crystal  case  functional  remark  result
amorphous In-Ga-Zn oxide (In:Ga:Zn = 1:4:1)  O atom (bonded to 1 In and 2 Ga; 3.93 Å from the defect) at an O vacancy holding one H (charge -1; as H on metal; the missing O was bonded to 1 In and 2 Ga; nearest metals In at 1.8 Å, Ga at 1.8 Å, Ga at 2.4 Å, Ga at 3.2 Å and Ga at 3.3 Å)  LAK on r2SCAN geometries  such values missed their lab check; a learned potential made the glass; metals trap two of the electrons, and in HSE06 such forms are almost never as stable as charge +1  ¹⁷O C_Q 5.85 MHz
surface reaction Ta(CH3)3(NH2)Cl2* → Ta(CH3)3Cl2* + NH2* on the N termination of ε-phase TaN(10-11)  -  RPBE//rev-vdW-DF2  a bond is so stretched that an adsorbate may be little more than its pieces; a pose with a barely broken bond is lower; the barrier may be too low, as DFT didn't follow the whole path  forward barrier Ea,fwd, referenced to the adsorbed reactant 0.04 eV